PbAl₂O₄ (Cmcm) by r2SCAN => mass per unit volume 5.62 g cm⁻³, cohesive energy 5.72 eV per atom; vs expt.: PbAl2O4 (P21): density = 5640 kg/m³, or 5.64 g/cm³
Ca3GeSe2S2 (Cm) by r²SCAN+rVV10 => mass per unit volume 3.58 g cm⁻³, decomposition energy (negative if stable) 33 meV/atom, cohesive energy 4.64 eV per atom
SrCaHf2O6 (R3) by r²SCAN+rVV10 => shear modulus 88 GPa, modulus of elasticity 224 GPa
Ca₂As₂O₇ (P4₁2₁2) by r2SCAN => bulk modulus 93 GPa
SrCa₂GeI₂(001) slab (C2), slab: large by the study of adsorption in HSE06+D4 (starting from r²SCAN+rVV10's structures) => energy of adsorption of CO from the D4-corrected HSE06 hybrid functional -0.86 eV
SrNd₂O₄ (Pnma) by HSE06 (remark: 4f levels left out) => calculated energy gap 4.75 eV
GeMoO₄ (Cmmm) by r²SCAN+U => mass per unit volume 6.20 g cm⁻³
NbFeSb (Pnma) by r2SCAN => shear modulus 48 GPa, modulus of elasticity 128 GPa
Ir₂TiAl (I4/mmm) by OFR2 => mean atomic volume 14.1 Å³/atom
Sc2CoGa (Fm-3m), (331) surface by r2SCAN => surface energy 1.69 J/m2
NaCo7F16 (I422) by r²SCAN+U (remark: the magnetic order is undecided) => highest magnetic moment on any atom 2.77 Bohr magnetons, magnetisation μ0M 0.17 T, absolute value of the spin polarization at EF 42 %, ferromagnetic stabilization energy relative to the lowest competing magnetic order -9.1 meV per magnetic atom
Cs₂Cu₂SnSe₂S₂ (Ima2) by r²SCAN+rVV10 => bulk modulus 32 GPa
Ba3CaMgSi2N6 (Fdd2) by r2SCAN => net magnetic moment μ 0.00 Bohr magnetons per atom
Ni5Ta3O12 (Cc) by r²SCAN+U => calculated energy gap 1.29 eV
ordered Mg₀.₂₅Zn₀.₇₅Te(103) slab (I4̄2m) by r2SCAN => surface energy 0.48 J/m2
Hf9V11Si10 (Pmm2), (101) surface by r2SCAN => surface energy 2.72 J/m2